Within DFT-PBEsol, ScMn5 (space group F-43m) (remark: not the ground state) is found to have a single-crystal elastic constant C44 of 60.93 GPa, a maximum local spin moment of 2.803 μB, an isotropic Poisson ratio (VRH) of 0.378, a polycrystalline longitudinal sound velocity of 5.995 km/s, a shear sound speed (polycrystalline) of 2.653 km/s and a θD from the mean sound velocity of 386.6 K.
MoAl4 (space group R-3m) was studied in MACE-MPA-0 (machine-learned potential), where its single-crystal elastic constant C44 equals 37.57 GPa, its isotropic Poisson ratio (VRH) equals 0.375, its polycrystalline longitudinal sound velocity equals 5.691 km/s, its shear sound speed (polycrystalline) equals 2.548 km/s and its θD from the mean sound velocity equals 339.5 K.
Within hybrid DFT (HSE06), ScPtCuIn (space group F-43m) is found to have a single-crystal elastic constant C44 of 72.92 GPa and an isotropic Poisson ratio (VRH) of 0.347.
Within hybrid DFT (HSE06), Ga2AsBi (space group I-42d) is found to have a single-crystal elastic constant C44 of 44.41 GPa, a maximum phonon frequency at Γ (simulation cell) of 249.9 cm^-1, an isotropic Poisson ratio (VRH) of 0.238, a polycrystalline longitudinal sound velocity of 3.951 km/s, a shear sound speed (polycrystalline) of 2.317 km/s and a θD from the mean sound velocity of 254.7 K.
CsKO (space group R3m) was studied in DFT-PBEsol, where its single-crystal elastic constant C44 equals 1.43 GPa and its isotropic Poisson ratio (VRH) equals 0.243.
Within DFT (LDA), ordered Hg0.25Cd0.75Se0.25Te0.75 (space group P3m1) is found to have a single-crystal elastic constant C44 of 12.23 GPa, an isotropic Poisson ratio (VRH) of 0.362, a polycrystalline longitudinal sound velocity of 3.202 km/s, a shear sound speed (polycrystalline) of 1.490 km/s and a θD from the mean sound velocity of 157.2 K.
Within PET-OMat-S (machine-learned potential), Sr2Ag2NiO2Se2 (space group I4/mmm) is found to have a single-crystal elastic constant C44 of 31.99 GPa, an isotropic Poisson ratio (VRH) of 0.283, a polycrystalline longitudinal sound velocity of 4.205 km/s, a shear sound speed (polycrystalline) of 2.312 km/s and a θD from the mean sound velocity of 289.6 K.
Within PET-MAD-S 1.6 (machine-learned potential), K2TeBr4I2 (space group I4/m) is found to have a single-crystal elastic constant C44 of 6.32 GPa, an isotropic Poisson ratio (VRH) of 0.305, a polycrystalline longitudinal sound velocity of 2.209 km/s, a shear sound speed (polycrystalline) of 1.170 km/s and a θD from the mean sound velocity of 116.8 K.